Calculated properties

Formula, Case, Functional, Remark, ¹¹⁵In nuclear quadrupole coupling constant (C_Q) [MHz]
"InGaZnO4 (amorphous, quench rate = 3 K/ps)", "In atom (bonded to 5 O; 3.90 Å from the defect) at an O vacancy holding one H (charge +1; as H on metal; the missing O was bonded to 1 In, 1 Ga and 1 Zn; nearest metals In at 1.7 Å, Ga at 2.1 Å, Zn at 2.2 Å, Zn at 2.8 Å and Ga at 3.0 Å)", HSE06 on r2SCAN geometries, "such values missed their lab check, which had only other elements; a learned potential made the glass", 400